SO2 (P21) | GW (G0W0@HSE06) | theoretical minimum direct band gap: 7.214 eV